At the r2SCAN+rVV10 level, silver(II) hexafluoroantimonate (AgSb2F12) in P-1, triclinic shows a magnetization M of 0.0 Bohr magnetons per atom.